Simulation summary

Crystal & Symmetry & Case & Functional & Remark & Result \\
\hline
cesium hexafluoronickelate(IV) (Cs$_{2}$NiF$_{6}$) & Fm$\bar{3}$m & - & r2SCAN meta-GGA & - & harmonic average of the effective mass of holes over crystal directions 4.191 m_e \\
CCl$_{3}$F$_{3}$Si & C2/m & under uniaxial strain of +2.4% in the [100] direction, other dimensions fixed & rVV10 & - & harmonic average of the effective mass of holes over crystal directions 2.492 m_e; elastic strain energy 0.664 meV/atom; tension-positive uniaxial stress 0.421 GPa \\
BaAu$_{2}$Al$_{2}$ & P4/nmm & at p = 0.5 GPa & rMS-RPBEl & - & calculated energy gap 0.00 eV \\
C$_{5}$H$_{4}$P$_{2}$O$_{3}$Se$_{2}$ & P$\bar{1}$ & - & TASK & doubtful & effective mass of electrons 2.75 m_e \\
RhSbS & Pmn2$_{1}$ & +1.5% axial strain in the [100] direction & HSEsol & - & calculated lowest direct bandgap 1.500 eV \\
KAgHgS2 & C2/m & -1.5% biaxial strain in the (010) plane & r2SCAN meta-GGA & - & elastic strain energy 1.509 meV/atom; mean in-plane stress (negative in compression) -0.570 GPa \\
tungsten (W) & Fd$\bar{3}$m & +2.25% (001) biaxial strain & EAM (force field) & - & elastic strain energy 39.27 meV/atom; mean in-plane stress (negative in compression) 14.23 GPa \\
CuIn$_{2}$SbSe$_{2}$ & I$\bar{4}$m2 & with the lattice vectors of CuIn$_{2}$AsSe$_{2}$ & MACE-MPA-0 (machine-learned potential) & - & incompressibility 65 GPa \\